First-principles data

[HSE06] monoclinic HfO2 (#14), Nb_Hf, charge -1, spin 1, about C1 symmetry, nucleus: Hf with 7 O at 2.04 to 2.27 Å, 3.41 Å from the atom with the most spin, mean of 2 alike: net spin on the atom (in its Voronoi cell) = 0.008 electrons, net d spin on the atom (in its PAW sphere) = 0.007 electrons
[RPBE on rescaled rev-vdW-DF2 geometries] Sb in place of one Sc atom 4.9 Å below the Al/Sc-terminated Al3Sc(111) surface (remark: the same calculation in rev-vdW-DF2 missed its lab check on pure metals): substitution energy (Sb taken from gaseous SbH3 minus 3/2 H2, Sc returned to solid Sc) = 2.55 eV
[HSE06 on r2SCAN geometries] amorphous Ga2O3, O atom (bonded to 3 Ga; 3.68 Å from the defect) at an O vacancy holding two H (charge 0; as two H on metals; the missing O was bonded to 3 Ga; nearest metals Ga at 1.7 Å, Ga at 1.9 Å, Ga at 2.1 Å, Ga at 2.9 Å and Ga at 3.2 Å) (remark: such values missed their lab check; a learned potential made the glass): quadrupole coupling C_Q of ¹⁷O = 6.08 MHz
[rev-vdW-DF2] tailed-C7 adsorbed on Ir(111), tailed-C7: a ring of six bare carbon atoms with a seventh on it (remark: this method missed its lab check): formation energy (against CH4(g) and H2(g)) = 13.22 eV
[transition-state theory on r2SCAN+rVV10] Si(100)-(2×1) surface with every surface dimer terminated by one Cl per atom, etch step (*Ge)(*Si)SiCl2 + Cl(g) → (*Si)SiCl3 + *Ge• (Cl• breaking the Si-Ge back bond, from the Si side; once the site has reacted with 1 Cl2; Ge in place of one of the site's Si neighbours), 1.18 nm² surface cell (remark: this method missed its lab check on barriers; includes the strain of a crowded layer; semilocal DFT tends to lower or remove radicals' barriers): log10 of the rate constant of crossing the barrier in s⁻¹ (from the adsorbed state, 25 °C) = 10.7, log10 of the rate constant of crossing the barrier in s⁻¹ (from the adsorbed state, 250 °C) = 11.3, log10 of the rate constant of crossing the barrier in s⁻¹ (from the adsorbed state, 600 °C) = 11.6
[r2SCAN+rVV10] SiMe3(OEt) adsorbed on bare Cu2O(111), coverage 0.81 × 10¹⁴ cm⁻², molecular state: deformation energy of the surface = 0.43 eV, deformation energy of the adsorbate = 0.16 eV, interaction energy of the deformed adsorbate and surface = -1.90 eV, nonlocal dispersion term of the adsorption energy = -0.52 eV
[r2SCAN+rVV10] EtSH adsorbed on hydroxylated wurtzite ZnO(10-10), with 3.0 terminal OH, 3.0 bridging OH and 3.0 H2O per nm², coverage 0.75 × 10¹⁴ cm⁻², molecular state (remark: at best metastable, as a reacted form is lower in r2SCAN+rVV10): deformation energy of the surface = 0.04 eV, deformation energy of the adsorbate = 0.00 eV, interaction energy of the deformed adsorbate and surface = -0.58 eV, nonlocal dispersion term of the adsorption energy = -0.28 eV
[r2SCAN on HSE06 geometries] α-Al2O3 (R-3c), Ge on Al's site next to a vacancy of Al, charge -1, spin 1/2, about C1 symmetry, nucleus: O with 3 Al at 1.77 to 1.84 Å, 2.7 Å from the atom with the most spin (remark: in a test radical the isotropic part was over 25% off the all-electron value): isotropic ¹⁷O hyperfine coupling a = -6.17 MHz, axial ¹⁷O hyperfine coupling b (A∥ = a + 2b) = -6.51 MHz
[r2SCAN+rVV10] β-Si3N4(0001) covered with OH (6.0 nm⁻²) and NH (6.0 nm⁻²), band of the bend of NH bonded to two Si (mixed with the antisymmetric Si-N stretch of NH bonded to two Si; the higher in wavenumber of 2 such; 9 modes per cell), cell area 1.5 nm² (remark: such values missed their lab check in r2SCAN+rVV10): harmonic wavenumber (intensity-weighted mean) = 1193 cm-1, harmonic wavenumber with D in place of H = 1033 cm-1
[rev-vdW-DF2] NH* dissociation to H* and N* on the Ni/Si-terminated NiSi(111) surface (remark: this method missed its lab check): activation barrier from the adsorbed reactant = 1.48 eV
[ωB97M-V//ωB97X-D3(BJ)] the gas-phase ion-pair formation e⁻ + tBu-amd → (CH3)3CNCNC(CH3)3⁺ + CH3⁻ + e⁻, parent molecule: the neutral radical of the N,N'-di-tert-butylacetamidinato ligand (remark: not checked against measurements): thermochemical threshold energy at 0 K = 8.82 eV
[r2SCAN+SOC + Boltzmann transport with a constant relaxation time] CaF2-type PtGa2, DFT-r2SCAN optimised crystal structure (remark: the same calculation in r2SCAN missed its lab check on Hall coefficients for a constant mean free path): ordinary weak-field Hall coefficient at 295 K (negative if electron-like) = 1.04 ×10⁻¹⁰ m³/C
[transition-state theory on r2SCAN+rVV10 (no better than guessing on published processes)] OH-terminated Cu2O(100) (5.6 bridging groups per nm², a model for native Cu oxide) relative to methyl-terminated amorphous SiO2 (2.8 Si-CH3 and 1.4 OH per nm², a model for SiOCH), initial uptake of bis(ethylcyclopentadienyl)ruthenium with no inhibitor, precursor partial pressure 10 Pa (remark: this method missed its lab check on sticking probabilities; first steps on ideal surfaces, not a film's selectivity; one patch of a glass that a learned potential made; the limits are for a further step that takes 1 s or no time; the slab may have a lower form; this approach missed its lab check on selectivity; uptake on SiOCH may be too high; uptake on oxidised Cu may be too high): lower limit of log10 of the uptake rate on oxidised Cu over that on SiOCH (150 °C) = 9.0, upper limit of log10 of the uptake rate on oxidised Cu over that on SiOCH (150 °C) = 12.9
[ωB97M-V//ωB97X-D3(BJ)] gaseous BCpCl2, name: dichloro(cyclopentadienyl)borane (remark: not checked against measurements): vertical ionization energy = 8.65 eV, adiabatic ionization energy = 8.35 eV, adiabatic electron affinity = 0.82 eV, anion vertical detachment energy = 1.62 eV
[PBEsol on rescaled r2SCAN geometries] additional H atom in a-Ti42Si8N50, averaged over structural models, ZPE neglected (remark: not checked against measurements; for H in metallic glasses such barriers are mostly above the measured ones; a learned potential made the glass): activation energy of permeation (per atom, from H2 gas) = 0.98 eV
[HSE06 on r2SCAN geometries] amorphous InGaZnO4 of low density (5.24 g/cm³), Zn atom (bonded to 3 O; 3.12 Å from the defect) at an O vacancy (charge +2; the missing O was bonded to 1 In, 1 Ga and 1 Zn; nearest metals In at 1.8 Å, Zn at 2.1 Å, Ga at 2.5 Å, Zn at 2.8 Å and Zn at 3.1 Å) (remark: such values missed their lab check; a learned potential made the glass; includes a lasting rearrangement of the glass): quadrupole coupling C_Q of ⁶⁷Zn = 42.4 MHz
[r2SCAN] polar Pca2₁ phase of HfO2 with 3.12 cat.% Sr and compensating vacancies on 1.56% of O sites, (001) layer biaxially strained by +1%, one Hf31SrO63 quasirandom cell, no configurational averaging (remark: not checked against measurements): mean static permittivity (at fixed strain) = 23.1, static permittivity normal to the film (at fixed strain) = 23.9, mean optical permittivity = 4.65, static permittivity along the long axis a (at fixed strain) = 20.3, static permittivity along b (at fixed strain) = 25.0, static permittivity along the polar axis c (at fixed strain) = 23.9
[HSE06 on r2SCAN geometries] amorphous oxide with a metal composition of In:Ga:Zn = 2:1:2, O atom (bonded to 2 In and 1 Ga; 2.70 Å from the defect) at interstitial H (charge -1; as H on metal; nearest metals In at 1.8 Å, In at 2.0 Å, In at 3.0 Å, Ga at 3.0 Å and Zn at 3.2 Å) (remark: such values missed their lab check; a learned potential made the glass; usually not the lowest form at this charge): quadrupole coupling C_Q of ¹⁷O = 5.36 MHz
[optB88-vdW//rev-vdW-DF2] reaction O2* → 2 O* on Al-terminated RuAl(100) precovered with 16.7 O per nm², surface cell area 1.07 nm² (remark: not checked against measurements; the surface itself rearranges; the layer rearranges into a lower form than its reference; it may split as it lands; the layer has a lower arrangement that the search missed): reaction energy (each species adsorbed separately) = -8.08 eV
[PBEsol] H at the coincidence boundary between Ru (0001) and TiN (001), one impurity atom per 1.01 nm², near-coincidence match of 16:11 surface cells, in-plane rotation 4.3°, misfit accommodated by straining TiN 3.1% and -0.2% (remark: the same calculation in r2SCAN missed its lab check; an idealized interface, with no sites tried inside the TiN): Rice-Wang change in the work of separation per solute atom (negative if embrittling) (solute on the TiN fracture surface) = 0.44 eV
[r2SCAN+rVV10//rev-vdW-DF2] the reaction Ta(NH2)F2* → TaF2* + NH2* on N-terminated ε-TaN(10-11) (remark: this method puts whole depositions too far uphill): reaction energy (each species adsorbed separately) = -0.22 eV
[harmonic transition-state theory on optB88-vdW//rev-vdW-DF2] the reaction CHCHCHCHCHO* + O* → CCHCHCHCHO* + OH* on Ni(111) (remark: the same calculation in rev-vdW-DF2 missed its lab check on barriers): log10 of the forward rate constant in s⁻¹ (200 °C, per site at unit coverages) = -0.1, log10 of the forward rate constant in s⁻¹ (300 °C, per site at unit coverages) = 2.2, log10 of the forward rate constant in s⁻¹ (400 °C, per site at unit coverages) = 3.9, log10 of the backward rate constant in s⁻¹ (300 °C, per site at unit coverages) = 3.7
[HSE06 on r2SCAN geometries] indium zinc oxide (amorphous, 1 In per 3 Zn), In atom (neighbours O at 2.11, 2.15, 2.16, 2.16 and 2.26 Å; nearest metal Zn at 3.06 Å; 4.22 Å from the defect) at interstitial H (charge 0; as H on metal; nearest metals Zn at 1.8 Å, Zn at 1.8 Å, Zn at 2.4 Å, Zn at 3.0 Å and Zn at 3.1 Å) (remark: a learned potential made the glass; the structure isn't a minimum in HSE06; this form is never the stable one in HSE06): net s spin on the atom (in its PAW sphere) = -0.002 electrons, net p spin on the atom (in its PAW sphere) = 0.000 electrons, net d spin on the atom (in its PAW sphere) = 0.001 electrons
[r2SCAN+rVV10//rev-vdW-DF2] CH3CHCH adsorbed on Cu(111) (remark: the same calculation in rev-vdW-DF2 missed its lab check): formation energy (against CH4(g) and H2(g)) = 3.25 eV
[ωB97M-V//r2SCAN+rVV10] bare (01-12) face of alpha-phase Fe2O3, reaction Fe* + 3 Hacac(g) → Fe vacancy holding 3 H + Fe(acac)3(g) at a top Fe atom (originally bonded to 5 O), 1.35 nm² surface cell (remark: r2SCAN+rVV10 missed its lab check on which materials etch; another spin state is close in energy): overall reaction energy per atom removed = -1.92 eV
[HSE06 on r2SCAN geometries] amorphous In2O3, In atom (bonded to 4 O; 2.81 Å from the defect) at interstitial H (charge +1; as a hydroxyl; nearest metals In at 2.6 Å, In at 2.6 Å, In at 2.8 Å, In at 2.8 Å and In at 3.5 Å) (remark: such values missed their lab check, which had only other elements; a learned potential made the glass): quadrupole coupling C_Q of ¹¹⁵In = 198 MHz
[PBEsol] amorphous SiO2 with 4.1 OH per nm², band of the skeletal bend at Si bonded to C and three O (the higher in wavenumber of 2 such; one mode per cell) at the reacting site after the step O-H* + SiPh(OMe)3 → O-SiPh(OMe)2* + MeOH, 1.5 nm² cell (remark: not checked against measurements; one small patch, and a learned potential made the glass; the product may have lower forms; less sure, as it couples to atoms that were held): infrared intensity (per cell, field normal to the surface) = 2.9 km/mol
[r2SCAN+rVV10] calcium and tantalum co-doped AlN, hexagonal BN-like polymorph with planarity enforced, 25% and 12.5% of cation sites respectively, σ = 0, single SQS configuration, Al30Ca12Ta6N48: effective coordination number of Al = 4.3, mean bond length of Al = 1.977 Å, effective coordination number of Ta = 4.5, mean bond length of Ta = 2.015 Å, effective coordination number of Ca = 4.8, mean bond length of Ca = 2.265 Å
[transition-state theory on rev-vdW-DF2//r2SCAN+rVV10 (no better than guessing on published processes)] bare W(110) versus amorphous Si3N4 with 4.3 NH2 and 4.3 NH per nm², initial uptake of Mo(CO)6 after the inhibitor 3-hexyne (100 Pa; a full layer wherever it stays), precursor at 10 Pa (remark: this method missed its lab check on sticking probabilities; first steps on ideal surfaces, not a film's selectivity; one patch of a glass that a learned potential made; the limits are for a further step that takes 1 s or no time; the slab has a lower form; this approach missed its lab check on selectivity; uptake on W(110) is rough): lower limit of log10 of the uptake rate on W(110) over that on Si3N4 (350 °C) = -15.3, upper limit of log10 of the uptake rate on W(110) over that on Si3N4 (350 °C) = -13.0
[harmonic transition-state theory on r2SCAN+rVV10//rev-vdW-DF2] elementary step cyclo[C(CH(CH3)2)CHCHC(CH2)CHCH]* -> cyclo[C(C(CH3)2)CHCHC(CH2)CHCH]* + H* on the Ru(0001) surface (remark: the same calculation in rev-vdW-DF2 missed its lab check on barriers): log10 of the forward rate constant in s⁻¹ (200 °C) = 8.8, log10 of the forward rate constant in s⁻¹ (300 °C) = 9.5, log10 of the forward rate constant in s⁻¹ (400 °C) = 9.9, log10 of the backward rate constant in s⁻¹ (300 °C, per site at unit coverages) = 5.3
[scalar-relativistic r2SCAN] isolated neutral H–Hf atom pair, energies in the center-of-mass system, classical scattering by the repulsive branch of the lowest state identified (remark: not checked against measurements): momentum-transfer cross section (at 100 eV) = 1.17 Å², momentum-transfer cross section (at 300 eV) = 0.569 Å², momentum-transfer cross section (at 1000 eV) = 0.222 Å², momentum-transfer cross section (at 3000 eV) = 0.0821 Å²
[rev-vdW-DF2] oxygen adatom layer on the silicon-terminated NbSi2(10-12) surface, surface cell area 1.53 nm² (remark: not checked against measurements): mean formation energy per adsorbate (0.7 per nm², against O2(g)) = -3.88 eV